Calculated properties

We ran optPBE-vdW on Zr3PO (R3) (R3-ordered, unlike-pair fraction 62%) and found that its calculated band gap is 0.0 eV.

When CuF3 (C2/m) (applied [010]–[001] shear of +3%) is calculated with r2SCAN+D3(BJ), the calculated band gap is 1.5 eV.

When C4H14I2CoN2O6 (P21/c) is calculated with DFT-PBEsol, the calculated band gap is 0.5 eV.

We ran GW (G0W0@HSE06) on COSe (R3m) (keeping the COS lattice) and found that its calculated band gap is 7.6 eV.